Simulation summary

* RhSi in #62, S bound to the Si vacancy, S with 6 Rh and 2 Si neighbors: PBEsol on rescaled r2SCAN geometries (remark: not checked against measurements) binding energy of interstitial S to the vacancy (positive if they attract, without zero-point energy) 5.55 eV, binding energy of interstitial S to the vacancy (positive if they attract, with zero-point energy from r2SCAN) 5.58 eV
* amorphous In-Ga-Zn oxide (In:Ga:Zn = 2:1:1), O atom (neighbours Ga at 1.92 Å (which has 3 O), In at 2.15 Å (5 O), In at 2.23 Å (6 O), In at 2.39 Å (6 O); 3.2 Å from the defect) at an O vacancy (charge 0; the missing O was bonded to 1 In, 1 Ga and 1 Zn; nearest metals Ga at 1.5 Å, In at 1.9 Å, Zn at 2.5 Å, Ga at 3.4 Å and Zn at 3.5 Å): r2SCAN with half a core hole (remark: such values missed their lab check; a learned potential made the glass) shift of the onset of the O K-edge absorption (relative to the same atom without the defect) -0.25 eV, shift of the centroid of the O K-edge absorption (relative to the same atom without the defect) 0.02 eV
* monoclinic HfO2 in P21/c, Ir on Hf's site, charge -2, spin 1/2, about C1 symmetry, nucleus: O with 1 Ir at 1.93 Å and 2 Hf at 2.01 to 2.12 Å, 1.93 Å from the atom with the most spin: PBEsol on HSE06 geometries (remark: this charge is never the stable one) isotropic ¹⁷O hyperfine coupling a -0.91 MHz, axial ¹⁷O hyperfine coupling b (A∥ = a + 2b) -18.1 MHz, quadrupole coupling eQVzz/h of ¹⁷O -3.30 MHz, net spin on the atom (in its Voronoi cell) 0.120 electrons
* clean C54 TiSi2(001) surface, surface Ti atom (bonded to 8 Si, and to P of the adsorbate; 0.1 Å below the adsorbate-free surface's top heavy atom) beside intact adsorbed PCl3, adsorbate coverage of 0.64 per nm²: PBEsol ΔSCF on r2SCAN+rVV10 geometries (remark: its lab check passed, but had no case like this; the thin slab distorts; the surface is metastable, as it has a lower form; its calibration, in a metal, may not carry over; at best metastable, as a reacted form is lower) core-level Ti 2p3/2 binding energy (from the Fermi level, calibrated to one measured line) 453.43 eV
* interstitial O near the interfaces of the HfO2/SiO2 stack on Si(110), 1.6 Å into the amorphous HfO2 from interface 3, the second interface of SiO2 with HfO2, bonded to 2 Hf + 1 O at charge 0, bonded to 3 Hf at charge -2, Fermi level at the VBM of Si, against O2 molecules: r²SCAN (remark: one site in one model; not checked against measurements) formation energy (charge 0) 1.04 eV
* aqueous [WF5(H2O)]⁻, octahedral, triplet: ωB97M-V/SMD//B3LYP-D4 with no outer waters lowest Wiberg bond order from W to F 0.54, highest Wiberg bond order from W to F 0.60, Wiberg bond order from W to water 0.32
* bare Ge(100) in the p(2×2) buckled-dimer reconstruction, I atom (bonded to Ge of the surface) of reacted HI (split into I (on Ge) and H (on Ge)), adsorbate coverage of 0.78 per nm²: r2SCAN+rVV10 (remark: other products may be lower) bond length I-Ge (to the surface) 2.56 Å, height above the adsorbate-free surface's top heavy atom 1.9 Å
* bare Ir(111), band of the Ir-C stretch of CH3 bonded to Ir (one mode per cell) at the reacting site after the step GaMe3 → GaMe2* + Me*, 1.0 nm² cell: r2SCAN+rVV10 (remark: the product may have lower forms) mean length of the stretching bonds 2.121 Å, Cartesian force constant between the bond's two atoms (along the bond) 7.8 eV/Å²
* gas-phase dissociative ionization e⁻ + Mo(NMe2)4 → Mo(NMe2)3 + NMe2⁺ (rearranged) + 2 e⁻: PBE0-D3(BJ)//ωB97X-D3(BJ) (remark: not checked against measurements) thermochemical threshold energy at 0 K 8.66 eV
* MgCl2 on PtSe2 (antiparallel heterobilayer, AbC BaC stacking), anion positions in capital letters, lowest plane first, strained to remove the lattice mismatch: HSE06-D3(BJ) on r2SCAN+rVV10 geometries (remark: not checked against measurements) electrostatic potential step (vacuum above minus below) 125.9 mV
* zinc-blende CdTe, hydrogen in an interstitial position, spin-polarized, total moment 1 μB at charge state 0 and 0 μB at charge state -1: HISS (remark: one charge is never the lowest (negative U); one vibration describes it poorly; from an extrapolated curve; such barriers missed their lab check, and real ones can be far lower) Marcus capture barrier (electron capture at charge 0) 0.04 eV, classical capture barrier from the configuration-coordinate curves (hole capture at charge -1) 0.05 eV, Marcus capture barrier (hole capture at charge -1) 0.01 eV
* N2OSi2 in #36, vacancy-assisted diffusion of substitutional carbon on nitrogen sites, path: the lowest for long-range travel along one line, charge 0: r²SCAN (remark: a rival form or path lies close; not checked against measurements) migration volume (positive if pressure raises the barrier) 6.3 Å³, slope of the migration barrier with tensile biaxial strain in the (001) plane -124 meV/%, slope of the migration barrier with tensile strain under uniaxial stress along [100] -72 meV/%
* β-Ga2O3 in #12, vacancy-sulfur pair (V_{O}–S_{O}), lowest-energy state along the hop path: GGA-PBEsol (remark: a rival form or path lies close; not checked against measurements) relaxation volume (charge 0) 6.4 Å³
* hydroxylated α-cristobalite SiO2(101) (single silanols, 4.9 OH/nm²), O atom (in CH3O3Zn; bonded to 2 O) of the adsorbed product of the step O-ZnMe* + O3 → O-Zn(OOOMe)* (earlier: ZnMe2 binds at O-H and loses Me as CH4), adsorbate coverage of 0.61 per nm²: HSE06 ΔSCF on r2SCAN+rVV10 geometries (remark: its lab check passed, but had no case like this; the product may have lower forms; less sure, as electrons probably drifted into a level that the hole pulls down) core-level O 1s binding energy (from the vacuum level of the adsorbate-free surface, calibrated to one measured line) 540.58 eV, core-level O 1s binding-energy shift (relative to the substrate's own line) 2.63 eV
* reactant complex of the gas-phase oxidative addition Ru(tmm)(CO)2 + PH3 → RuH(PH2)(tmm)(CO)2, singlet; tmm: trimethylenemethane: PW6B95-D3(BJ)//ωB97X-D3(BJ) (remark: not checked against measurements) enthalpy at 298 K relative to the separated reactants -157.5 kJ/mol
* the transition state of the gas-phase silylation TaBr5 + Si2Cl6 → Ta(SiCl3)Br4 + SiBrCl3, singlet path: ωB97X-D3(BJ) magnitude of the imaginary frequency 151 cm-1, Ta-Cl distance (additional bond between the two reactants) 2.57 Å, Ta-Cl Mayer bond order (additional bond between the two reactants) 0.52, total Hirshfeld charge on the first reactant's atoms 0.18 e